Calculated properties

Formula, Symmetry, Case, Theory, Remark, Result
GaAs, F-43m, "perfect screw dislocation, Burgers vector 1/2⟨110⟩, line along ⟨110⟩, core structure: shuffle set, in the middle of a six-membered ring, dipole array with cores 20 Å apart", r2SCAN, the same calculation in HSE06 missed its lab check, "highest occupied level relative to the bulk VBM (bulk band gap 0.96 eV) 0.16 eV; lowest unoccupied state above the bulk valence band maximum, for a bulk band gap of 0.96 eV 0.69 eV"
tetragonal CuAl2, I4/mcm, "randomly distributed substitutional Ag on Al sites, concentration 4% on the aluminum sublattice, 2.9 per 100 sites overall", r2SCAN on PBEsol geometries, -, DOS at EF 0.33 states/(eV atom)
"the aqueous conversion of [Al(C2H4NO2)(H2O)4]²⁺ (octahedral, singlet, ligand bound by 1 amine N and 1 carboxyl O) to [Al(C2H5NO2)(OH)(H2O)3]²⁺ (trigonal bipyramidal, singlet, ligand bound by 1 carboxyl O, protonated at amine N)", -, "balanced by liquid water; ligand, in any protonation state: glycinate", r2SCAN-D4/SMD//B3LYP-D4 with no outer waters, not checked against measurements, "standard Gibbs energy change (ΔG°, 25 °C) 16.0 kJ mol⁻¹"
the gas-phase ion-pair formation e⁻ + Hf(NH2)3(NMe2) → Hf(NH2)3⁺ + NMe2⁻ + e⁻, -, -, CCSD(T)//ωB97X-D3(BJ), not checked against measurements, thermochemical threshold Eth(0 K) 9.43 eV
H diffusing outward at the Rh(100) surface, -, "initial state: most stable site 2.15–4.3 Å deep, final state: most stable subsurface site down to 2.15 Å, moving atom: the most weakly adsorbed of 6 H per cell (10.4 nm⁻²), others remain adsorbed", RPBE on rescaled rev-vdW-DF2 geometries, not checked against measurements; the saddle leads to a state with another adatom moved, ZPE-uncorrected overall barrier 0.42 eV
"Si(CH3)2(OH)–OSi(OH)3 + H2PO4⁻(aq) (Si–O cleavage, low-k SiCOH cluster model)", -, "3 extra explicit H2O, [etchant] = 1 M, associative pathway", ωB97M-V/C-PCM//B3LYP-D4, "this method missed its lab check; in ωB97M-V/SMD it lies below a neighboring minimum, so is no barrier from that side", "first transition-state free energy with respect to infinitely separated reactants (silicon–oxygen bond formation and hydrogen transfer, 25 °C) 85.5 kJ mol⁻¹"
reaction Mo(PhEt)2* → Mo(PhEt)* + PhEt* on Mo(321) precovered with 7.8 H per nm², -, "1.67 nm² cell, PhEt: ethylbenzene", rev-vdW-DF2, DFT didn't follow the whole path, "Mo-C bond length in the transition state (breaking bond) 3.18 Å; imaginary frequency of the transition state (magnitude, rigid slab) 59 cm^-1; transition-state net Bader charge of the adsorbate -1.21 e; zero-point energy correction to the forward activation energy -0.01 eV"
"amorphous multicomponent oxide with In, Ga and Zn cations in a mole ratio of 1:4:1", -, "Ga atom (neighbours O at 1.87, 1.89 and 1.91 Å; nearest metal Zn at 3.00 Å; 3.12 Å from the defect) with the most spin in its sphere at an O vacancy holding one H (charge 0; as H on metal; the missing O was bonded to 3 Ga; nearest metals Ga at 1.8 Å, Ga at 2.1 Å, Ga at 2.3 Å, Zn at 2.8 Å and Ga at 3.1 Å)", HSE06 on r2SCAN geometries, not checked against measurements; a learned potential made the glass; this method's Ga and In couplings were 30 to 70% too small in two measured radicals; the isotropic part lacks core polarization; this form is never the stable one in HSE06, ⁶⁹Ga isotropic HFC constant 4409 MHz; smallest-magnitude principal value of the ⁶⁹Ga hyperfine tensor 4326 MHz; ⁶⁹Ga hyperfine coupling Ayy (intermediate-magnitude principal value) 4327 MHz; largest-magnitude ⁶⁹Ga A-tensor principal component 4572 MHz